First-principles data

At the LDA level, a (101)-oriented MgZrN₂ surface (space group I4₁/amd) (4.0 Å thick) shows a calculated direct band gap of 1.944 eV.
At the HSE06 level, a (010)-oriented CsZnAs surface (space group C2/m) (6.3 Å thick) shows a calculated direct band gap of 1.363 eV.
At the HSE03 level, RhAg₂Zn₃ (space group P4/mmm) shows a density of states N(E) averaged over approximately EF ± 0.4 eV of 0.215 states/eV per atom.
According to PBEsol, a neutral Sn-on-Te antisite (3-fold site) in SnSTe (space group R3m) (24-atom cell) has a density of states N(E) averaged over approximately EF ± 0.4 eV of 0.417 states/eV per atom.